Computed values

AlNiCa in #57, (010) surface, 7.5 Å film / DFT (r2SCAN) / specific surface energy: 1.4 J m⁻²
CdPb2I6 in #162, sheet, 2 layers / HSE06+D3 / mean distance to the closest neighbouring atom: 3.072 angstrom / geometric thickness (center to center of the outermost atoms): 10.73 angstrom / average interlayer spacing: 7.160 angstrom
ordered InP0.5As0.25Sb0.25 in #156, (11-20) surface, 6.4 Å film / vdW-DF2 / conduction band minimum below the vacuum level: 4.6 eV
In2Ba3O6 in #139, lutetium dopant on a barium site (8-fold site), 1 in 9 / PBEsol+D3 (remark: doubtful: it includes the strain energy of another functional's geometry) / ΔE_sub: -1.2 eV
TaRu3Si2 in P4/mmm, (101) surface, 11.1 Å film / r²SCAN+SOC / workfunction: 4.3 eV
InSc2YN4 in #74, lead dopant on an indium site, 1 in 4 / hybrid DFT (HSE06) / computed largest eigenvalue gap in the neighborhood of the Fermi level: 0.819 eV / computed energy gap between occupied and unoccupied states: 0.000 eV
CaOBr in #12, sheet, 3 layers / MACE-MPA-0+D3(BJ) (machine-learned potential) / energy of cleavage: 0.2 J m⁻²
Ga3PAs2 in #6 / DFT (r2SCAN) / Debye temperature derived from elastic moduli: 379.3 K
MoUC2 in #62, (100) surface, 11.2 Å film / PBEsol+D3(BJ)-ATM+SOC / workfunction: 3.8 eV
In2ZnPt9 in #123 / DFT (r2SCAN) / electronic density of states near the Fermi level (within about 0.4 eV): 0.689 states/eV per atom
NiCo2Fe3 in #156, (11-20) surface, 4.9 Å film / DFT (r2SCAN) (remark: not the ground state) / net spin moment: 2.3 μB/atom
Al3GaN3Sb, neutral antimony-site vacancy in a sheet, 32-atom cell / r²SCAN+D4 (remark: doubtful) / electronic density of states near the Fermi level (within about 0.4 eV): 0.143 states/eV per atom